Simulation summary

With HSE06, we obtain for the (11-20) surface of AgCrTe2 (R-3m) (3.9 Å film) a WF of 5.5 eV.
Calculations on AgAsO₃(110) (C2/m, No. 12) (film thickness 12.2 Å) with PBEsol yield a mean nearest-neighbour (NN) spacing of 1.907 Å, an extent of the slab's atomic coordinates along the surface normal of 11.91 Å and a smallest interatomic separation of 1.676 Å.